Computed values

| Crystal | Case | Theory | Remark | Result |
|---|---|---|---|---|
| amorphous Ga-Zn oxide (Ga:Zn = 1:5) | O atom (bonded to 2 Ga and 2 Zn; to 2 Ga and 1 Zn without the defect; 2.25 Å from the defect) at an O vacancy holding two H (charge 0; as two H on metals; the missing O was bonded to 1 Ga and 3 Zn; nearest metals Zn at 1.6 Å, Ga at 2.0 Å, Zn at 2.2 Å, Zn at 2.3 Å and Ga at 3.3 Å) | HSE06 on r2SCAN geometries | such values missed their lab check; a learned potential made the glass | quadrupole coupling C_Q of ¹⁷O -4.82 MHz |
| amorphous indium-zinc oxide (1:5 In:Zn) | O atom (bonded to 4 Zn; 3.93 Å from the defect) at interstitial H (charge -1; as a hydroxyl; nearest metals Zn at 2.4 Å, Zn at 2.4 Å, Zn at 2.6 Å, Zn at 2.8 Å and In at 2.9 Å) | LAK on r2SCAN geometries | such values missed their lab check; a learned potential made the glass; it may ionize in a larger cell; metals trap two of the electrons, and in HSE06 such forms are almost never as stable as charge +1 | quadrupole coupling C_Q of ¹⁷O 4.79 MHz |
| amorphous InGaZnO₄ quenched at 3 K/ps | O atom (of a hydroxyl; neighbours Zn at 2.00 Å (which has 3 O), In at 2.08 Å (6 O); H at 0.967 Å; 0.97 Å from the defect) at interstitial H (charge -1; as a hydroxyl; nearest metals Zn at 2.5 Å, In at 2.5 Å, Zn at 2.5 Å, In at 2.6 Å and Zn at 2.6 Å) | HSE06 on r2SCAN geometries | such values missed their lab check; a learned potential made the glass; it may ionize in a larger cell; metals trap two of the electrons, and in HSE06 such forms are almost never as stable as charge +1; includes a lasting rearrangement of the glass; the sign means little, as η is near 1 | quadrupole coupling C_Q of ¹⁷O 6.67 MHz; field-gradient asymmetry η 0.93 |
| amorphous indium gallium zinc oxide with an atomic ratio of In:Ga:Zn = 2:3:1 | O atom (bonded to 1 In, 1 Ga and 1 Zn at 1.84 to 2.06 Å), pristine, quenched model 4 | LAK on r2SCAN geometries | such values missed their lab check; a learned potential made the glass | quadrupole coupling C_Q of ¹⁷O 5.14 MHz |
| amorphous indium-zinc oxide (5:1 In:Zn) | O atom (bonded to 3 In; to 4 In without the defect; 2.59 Å from the defect) at an O vacancy (charge +2; the missing O was bonded to 2 In and 1 Zn; nearest metals Zn at 2.1 Å, In at 2.5 Å, In at 2.5 Å, Zn at 2.6 Å and In at 3.4 Å) | HSE06 on r2SCAN geometries | such values missed their lab check; a learned potential made the glass | quadrupole coupling C_Q of ¹⁷O 5.53 MHz |
| amorphous indium-zinc oxide (2:1 In:Zn) | O atom (bonded to 4 In at 2.08 to 2.32 Å), pristine, quenched model 4 | r2SCAN with semicore states | such values missed their lab check; a learned potential made the glass | quadrupole coupling C_Q of ¹⁷O 3.48 MHz |
| amorphous indium gallium zinc oxide with an atomic ratio of In:Ga:Zn = 1:3:2 | O atom (bonded to 1 In, 1 Ga and 1 Zn; 2.96 Å from the defect) at an O vacancy (charge 0; the missing O was bonded to 1 In and 2 Zn; nearest metals Zn at 1.8 Å, In at 1.8 Å, Zn at 1.8 Å, In at 3.4 Å and In at 3.4 Å) | DFT (r2SCAN) | such values missed their lab check; a learned potential made the glass | quadrupole coupling C_Q of ¹⁷O 4.60 MHz; field-gradient asymmetry η 0.79 |
| amorphous indium-gallium oxide (1:5 In:Ga) | O atom (bonded to 1 In and 2 Ga; 2.56 Å from the defect) at an O vacancy (charge 0; the missing O was bonded to 2 In and 2 Ga; nearest metals Ga at 1.0 Å, Ga at 2.2 Å, In at 2.2 Å, In at 2.8 Å and Ga at 3.2 Å) | LAK on r2SCAN geometries | such values missed their lab check; a learned potential made the glass | quadrupole coupling C_Q of ¹⁷O 5.18 MHz |
| amorphous indium-gallium oxide (1:2 In:Ga) | O atom (bonded to 4 In; to 3 In without the defect; 3.28 Å from the defect) at an O vacancy (charge +2; the missing O was bonded to 2 In and 1 Ga; nearest metals Ga at 2.2 Å, In at 2.5 Å, Ga at 2.5 Å, In at 2.9 Å and In at 3.5 Å) | HSE06 on r2SCAN geometries | such values missed their lab check; a learned potential made the glass | quadrupole coupling C_Q of ¹⁷O -3.60 MHz |
| amorphous gallium-zinc oxide (5:1 Ga:Zn) | O atom (bonded to 3 Ga; 3.33 Å from the defect) at interstitial H (charge +1; as a hydroxyl; nearest metals Ga at 2.3 Å, Zn at 2.4 Å, Zn at 2.8 Å, Ga at 3.0 Å and Ga at 3.3 Å) | HSE06 on r2SCAN geometries | such values missed their lab check; a learned potential made the glass | quadrupole coupling C_Q of ¹⁷O 5.65 MHz |
| amorphous In-Ga-Zn oxide (In:Ga:Zn = 3:1:1) | O atom (bonded to 3 In and 1 Zn; 2.92 Å from the defect) at interstitial H (charge -1; as H on metal; nearest metals In at 1.9 Å, In at 2.2 Å, Ga at 2.8 Å, Zn at 2.9 Å and In at 2.9 Å) | HSE06 on r2SCAN geometries | such values missed their lab check; a learned potential made the glass; usually not the lowest form at this charge | quadrupole coupling C_Q of ¹⁷O -2.26 MHz |
| amorphous indium gallium zinc oxide with an atomic ratio of In:Ga:Zn = 5:1:6 | O atom (bonded to 2 In and 2 Zn at 2.08 to 2.16 Å), pristine, quenched model 7 | r2SCAN with semicore states | such values missed their lab check; a learned potential made the glass | quadrupole coupling C_Q of ¹⁷O 2.66 MHz |
| amorphous In-Ga-Zn oxide (In:Ga:Zn = 1:3:6) | O atom (bonded to 4 Zn; to 5 Zn without the defect; 3.06 Å from the defect) at an O vacancy holding one H (charge +1; as H on metal; the missing O was bonded to 1 Ga and 3 Zn; nearest metals Zn at 1.7 Å, Zn at 2.1 Å, Ga at 2.7 Å, Zn at 2.7 Å and Ga at 3.5 Å) | HSE06 on r2SCAN geometries | such values missed their lab check; a learned potential made the glass; the sign means little, as η is near 1 | quadrupole coupling C_Q of ¹⁷O -2.71 MHz |
| amorphous In-Ga-Zn oxide (In:Ga:Zn = 4:1:1) | O atom (bonded to 3 In; to 4 In without the defect; 2.93 Å from the defect) at an O vacancy with one H 3.2 Å away (charge -1; as H on metal; the missing O was bonded to 2 In, 1 Ga and 1 Zn; the metals nearest to the vacant site are Ga at 1.5 Å, In at 1.9 Å, In at 2.1 Å, Ga at 3.7 Å and In at 3.8 Å) | LAK on r2SCAN geometries | such values missed their lab check; a learned potential made the glass; it may ionize in a larger cell; metals trap two of the electrons, and in HSE06 such forms are almost never as stable as charge +1; includes a lasting rearrangement of the glass | quadrupole coupling C_Q of ¹⁷O 2.50 MHz |
| amorphous indium-zinc oxide (1:1 In:Zn) | O atom (bonded to 1 In and 3 Zn; 3.20 Å from the defect) at an O vacancy holding two H (charge +2; as one H on metal and a hydroxyl; the missing O was bonded to 3 In and 1 Zn; nearest metals Zn at 1.8 Å, In at 2.2 Å, In at 2.3 Å, In at 2.8 Å and In at 3.0 Å) | LAK on r2SCAN geometries | such values missed their lab check; a learned potential made the glass | quadrupole coupling C_Q of ¹⁷O -1.36 MHz |
| amorphous indium gallium zinc oxide with an atomic ratio of In:Ga:Zn = 2:1:3 | O atom (bonded to 1 In, 1 Ga and 2 Zn at 1.82 to 2.14 Å), pristine, quenched model 5 | r2SCAN with semicore states | such values missed their lab check; a learned potential made the glass | quadrupole coupling C_Q of ¹⁷O -1.86 MHz |
| amorphous indium-gallium oxide (2:1 In:Ga) | O atom (bonded to 1 In and 2 Ga; 3.85 Å from the defect) at an O vacancy holding one H (charge -1; as H on metal; the missing O was bonded to 4 In; nearest metals In at 2.1 Å, In at 2.2 Å, In at 2.3 Å, In at 2.4 Å and Ga at 2.7 Å) | HSE06 on r2SCAN geometries | such values missed their lab check; a learned potential made the glass; it may ionize in a larger cell; metals trap two of the electrons, and in HSE06 such forms are almost never as stable as charge +1 | quadrupole coupling C_Q of ¹⁷O 4.80 MHz |
| amorphous In-Zn oxide (In:Zn = 1:2) | O atom (neighbours Zn at 1.99 Å (which has 4 O), In at 2.08 Å (5 O), In at 2.14 Å (5 O); 2.47 Å from the defect) at an O vacancy holding one H (charge -1; as H on metal; the missing O was bonded to 2 In and 2 Zn; nearest metals In at 1.9 Å, Zn at 2.1 Å, Zn at 2.1 Å, In at 2.2 Å and Zn at 3.5 Å) | DFT (r2SCAN) | such values missed their lab check; a learned potential made the glass; it may ionize in a larger cell; metals trap two of the electrons, and in HSE06 such forms are almost never as stable as charge +1; the sign means little, as η is near 1 | quadrupole coupling C_Q of ¹⁷O -5.37 MHz; field-gradient asymmetry η 0.94 |
| amorphous In-Ga-Zn oxide (In:Ga:Zn = 4:2:3) | O atom (bonded to 4 In; 2.87 Å from the defect) at an O vacancy holding one H (charge -1; as H on metal; the missing O was bonded to 1 In, 1 Ga and 2 Zn; nearest metals Ga at 1.7 Å, Zn at 1.9 Å, Zn at 1.9 Å, In at 2.6 Å and Ga at 3.2 Å) | LAK on r2SCAN geometries | such values missed their lab check; a learned potential made the glass; metals trap two of the electrons, and in HSE06 such forms are almost never as stable as charge +1 | quadrupole coupling C_Q of ¹⁷O -2.00 MHz |
| amorphous indium gallium zinc oxide with an atomic ratio of In:Ga:Zn = 10:1:1 | O atom (neighbours Zn at 1.88 Å (which has 3 O), In at 2.18 Å (5 O), In at 2.29 Å (6 O), In at 2.36 Å (6 O); 2.85 Å from the defect) at an O vacancy (charge +2; the missing O was bonded to 2 In and 1 Zn; nearest metals In at 2.4 Å, Zn at 2.5 Å, In at 2.6 Å, In at 3.3 Å and In at 3.6 Å) | DFT (r2SCAN) | such values missed their lab check; a learned potential made the glass; the structure isn't a minimum in HSE06; includes a lasting rearrangement of the glass; the sign means little, as η is near 1 | quadrupole coupling C_Q of ¹⁷O 1.50 MHz; field-gradient asymmetry η 0.94 |
| amorphous indium gallium zinc oxide with an atomic ratio of In:Ga:Zn = 1:2:1 | O atom (bonded to 1 In and 2 Ga at 1.81 to 2.35 Å), pristine, quenched model 5 | LAK on r2SCAN geometries | such values missed their lab check; a learned potential made the glass; the sign means little, as η is near 1 | quadrupole coupling C_Q of ¹⁷O -4.68 MHz |
| amorphous In-Ga oxide (In:Ga = 1:1) | O atom (bonded to 1 In and 2 Ga; 3.99 Å from the defect) at an O vacancy with one H 3.7 Å away (charge -1; as H on metal; the missing O was bonded to 1 In and 2 Ga; the metals nearest to the vacant site are In at 1.5 Å, In at 2.0 Å, In at 2.4 Å, In at 3.3 Å and Ga at 3.3 Å) | HSE06 on r2SCAN geometries | such values missed their lab check; a learned potential made the glass; it may ionize in a larger cell; metals trap two of the electrons, and in HSE06 such forms are almost never as stable as charge +1 | quadrupole coupling C_Q of ¹⁷O 3.61 MHz |
| amorphous In2O3 | O atom (bonded to 4 In at 2.17 to 2.31 Å), defect-free, quenched sample 6 | LAK on r2SCAN geometries | such values missed their lab check; a learned potential made the glass | quadrupole coupling C_Q of ¹⁷O -1.62 MHz |
| amorphous indium-gallium oxide (3:1 In:Ga) | O atom (bonded to 3 In and 1 Ga at 1.99 to 2.20 Å), pristine, quenched model 8 | r2SCAN with semicore states | such values missed their lab check; a learned potential made the glass | quadrupole coupling C_Q of ¹⁷O 2.81 MHz |
| amorphous In-Ga-Zn oxide (In:Ga:Zn = 1:4:1) | O atom (bonded to 2 In and 2 Ga at 1.88 to 2.58 Å), defect-free, quenched sample 7 | LAK on r2SCAN geometries | such values missed their lab check; a learned potential made the glass | quadrupole coupling C_Q of ¹⁷O 4.34 MHz |
| amorphous indium gallium zinc oxide with an atomic ratio of In:Ga:Zn = 2:1:1 | O atom (bonded to 1 In and 2 Ga; 2.60 Å from the defect) at an O vacancy with one H 3.7 Å away (charge -1; as H on metal; the missing O was bonded to 1 In, 1 Ga and 1 Zn; the metals nearest to the vacant site are In at 2.2 Å, In at 2.6 Å, Ga at 3.3 Å, Zn at 3.6 Å and Ga at 3.8 Å) | LAK on r2SCAN geometries | such values missed their lab check; a learned potential made the glass; it may ionize in a larger cell; metals trap two of the electrons, and in HSE06 such forms are almost never as stable as charge +1; includes a lasting rearrangement of the glass | quadrupole coupling C_Q of ¹⁷O 4.31 MHz |
| amorphous Ga2O3 | O atom (neighbours Ga at 1.83 Å (which has 5 O), Ga at 1.92 Å (5 O), Ga at 1.96 Å (5 O); 2.17 Å from the defect) at an O vacancy holding one H (charge +1; as H on metal; the missing O was bonded to 3 Ga; nearest metals Ga at 1.6 Å, Ga at 2.8 Å, Ga at 3.0 Å, Ga at 3.1 Å and Ga at 3.3 Å) | LAK on r2SCAN geometries | such values missed their lab check; a learned potential made the glass | quadrupole coupling C_Q of ¹⁷O 2.31 MHz; field-gradient asymmetry η 0.89 |
| amorphous gallium-zinc oxide (2:1 Ga:Zn) | O atom (bonded to 3 Ga and 1 Zn; 3.43 Å from the defect) at an O vacancy holding two H (charge +2; as one H on metal and a hydroxyl; the missing O was bonded to 2 Ga and 1 Zn; nearest metals Ga at 1.8 Å, Ga at 1.9 Å, Zn at 3.2 Å, Ga at 3.4 Å and Ga at 3.5 Å) | LAK on r2SCAN geometries | such values missed their lab check; a learned potential made the glass | quadrupole coupling C_Q of ¹⁷O 2.75 MHz |
| amorphous gallium-zinc oxide (1:1 Ga:Zn) | O atom (bonded to 1 Ga and 2 Zn at 1.80 to 1.95 Å) (the 2nd highest in coupling of 3 such), pristine, quenched model 6 | r2SCAN with semicore states | such values missed their lab check; a learned potential made the glass | quadrupole coupling C_Q of ¹⁷O 4.73 MHz |
| amorphous gallium-zinc oxide (1:2 Ga:Zn) | O atom (bonded to 1 Ga and 3 Zn; 3.44 Å from the defect) at an O vacancy holding one H (charge +1; as H on metal; the missing O was bonded to 4 Zn; nearest metals Zn at 1.7 Å, Zn at 2.0 Å, Zn at 2.2 Å, Zn at 2.7 Å and Zn at 3.2 Å) | HSE06 on r2SCAN geometries | such values missed their lab check; a learned potential made the glass | quadrupole coupling C_Q of ¹⁷O 2.54 MHz |
| amorphous In-Ga-Zn oxide (In:Ga:Zn = 3:2:1) | O atom (bonded to 3 In and 1 Ga; 2.86 Å from the defect) at an O vacancy holding one H (charge +1; as H on metal; the missing O was bonded to 3 In and 1 Ga; nearest metals In at 2.1 Å, In at 2.3 Å, In at 2.3 Å, Ga at 2.4 Å and Ga at 3.7 Å) | HSE06 on r2SCAN geometries | such values missed their lab check; a learned potential made the glass | quadrupole coupling C_Q of ¹⁷O -1.64 MHz |